First-principles data

crystal, symmetry, case, functional, remark, result
Hf/N-terminated HfN(100) with adsorbed CH3CH, -, -, optB88-vdW//rev-vdW-DF2, the same calculation in rev-vdW-DF2 missed its lab check, "formation energy (reference species: CH4(g), H2(g)) 1.68 eV"
bare Ta(110), -, "ordered monolayer of the alkyne C20H38 (R-C≡CH → RCC* + ½ H2, R = octadecyl), 3.72 molecules per nm², 2 per cell", optB88-vdW on rev-vdW-DF2 geometries, not checked against measurements; noisy by about 0.05 eV, work function of the bare surface 4.99 eV
α-cristobalite SiO2(101) slab with 4.9 single Si–OH groups per square nanometer of surface, -, "reaction O-H* + SiMe2(OMe)2 → O-SiMe2(OMe)* + MeOH (first ligand exchange), 1.63 nm² cell", RPBE//r2SCAN+rVV10, r2SCAN+rVV10 missed its lab check on barriers; a higher saddle may lie on the way, activation energy from the adsorbed state 1.69 eV; transition-state energy relative to the separated reactants 1.58 eV; reverse activation energy relative to the adsorbed products 1.87 eV
AlFI2* → AlI2* + F* on the Al-terminated Ni2Al3(10-11) surface, -, -, r2SCAN+rVV10//rev-vdW-DF2, this method puts whole depositions too far uphill, "reaction energy E_rxn, non-interacting separate adsorbates 0.28 eV"
MoC, P-6m2, In migration by the interstitial mechanism, r2SCAN, -, QTAIM charge of In in the ground-state configuration 0.24 e; magnetic moment of In in the lowest-energy state 0 μ_B; defect relaxation volume in the ground state 22.5 Å3; minimum In-C distance in the ground state 2.10 Å; minimum In-Mo distance in the ground state 2.34 Å
a single Ge adatom on Mo(211), -, -, transition-state theory on PBEsol with r2SCAN+rVV10's prefactor, the same calculation in r2SCAN+rVV10 missed its lab check on barriers, Γ_hop per path in the second easiest direction at 25 °C 1.3e-17 s⁻¹; Γ_hop per path in the second easiest direction at 100 °C 1e-11 s⁻¹; Γ_hop per path in the second easiest direction at 250 °C 5.5e-05 s⁻¹; Γ_hop per path in the second easiest direction at 400 °C 0.29 s⁻¹
P42/nmc Hf0.5Zr0.5O2 containing 3.12% uncompensated V_O per O site, -, "clamped to the polar phase's (111) plane at 0% biaxial strain, in its own lowest orientation, one quasi-random Hf16Zr16O62 cell", HSE06 on r2SCAN+rVV10 geometries, the same calculation in r2SCAN+rVV10 missed its lab check, ΔE relative to the polar Pca2_1 film 44.6 meV per formula unit
V_N near the HfO2/GaN(0001) interface, -, "1.5 Å into the GaN from interface 1, the Ga face, (0001), of GaN against HfO2, at a site bonded to 4 Ga", HSE06, one site in one model; one charge is only metastable; not converged with the cell's size; this method missed its lab check; includes rebonding, position of the vertical -2 → -3 level above the top of the valence band of GaN 4.33 eV; ionic relaxation energy in charge state -3 after a vertical transition from charge state -2 0.58 eV; position of the vertical -3 → -2 level above the top of the valence band of GaN 2.88 eV; ionic relaxation energy in charge state -2 after a vertical transition from charge state -3 0.88 eV; mass-weighted distortion ΔQ (-2/-3) 11.2 amu^½ Å
otherwise H-passivated 3C-SiC(001)-2×1, -, "reaction C2H4(g) → C2H4* (addition to dangling bonds; one C atom bonds to each site) at the two atoms of one dimer (bare Si and bare Si), 1.52 nm² cell", HSE06-D3(BJ)//r2SCAN+rVV10, not checked against measurements; its electronic state is in doubt, energy change on going from the separated reactants to the product -3.11 eV
copper (Cu), Fm-3m, "periodically ordered alloy containing 1 Ni_Cu per 16 Cu lattice sites, neutral Cu15Ni cell of symmetry Im-3m, in tension along [110], other stresses relaxed", PBEsol, not checked against measurements; earlier instabilities weren't tested, ideal tensile strength σ_ideal at the first Cauchy stress maximum 6.03 GPa; nominal tensile strain at the stress maximum 7.5 %; Δσ_ideal/σ_ideal(pure host) 6.3 %
wurtzite AlN with 8.33% Mg and 8.33% Si on the cation sublattice, -, "(0001) film at +2% biaxial strain, one quasi-random Al40Mg4Si4N48 cell, lowest unconstrained path found for polarization reversal in 48 formula units", r2SCAN, not checked against measurements, polarization reversal barrier 73.2 meV per formula unit
a single Zn adatom on monolayer MoTe2, -, -, r2SCAN+rVV10, -, "distance to the closest Te atom at the transition state for the easiest surface hop 3.49 Å; adatom height at the transition state of the easiest hop, relative to the clean surface's outermost atom 2.98 Å; net Bader charge at the saddle point of the lowest-energy hopping path 0.03 e; adatom spin moment magnitude (Hirshfeld) at the lowest-barrier hopping saddle point 0.00 μ_B"